LaTi2Sn (Cmcm, #63) | r2SCAN | unsigned on-site spin magnetic moment (La, w/ SOC) 0.24 μ_B | total spin magnetic moment with spin-orbit coupling 0.86 μB per formula unit
PuHICl (R3m, #160) | r²SCAN+rVV10 | unsigned on-site spin magnetic moment (Pu, w/ SOC) 4.16 μ_B
Tl2CaPaS4 (P2/m, #10) | r²SCAN+rVV10 | unsigned on-site spin magnetic moment (Pa, w/ SOC) 0.68 μ_B
CsPaSe2 (P21/m, #11) | r²SCAN+rVV10 | unsigned on-site spin magnetic moment (Pa, w/ SOC) 1.25 μ_B | total spin magnetic moment with spin-orbit coupling 1.94 μB per formula unit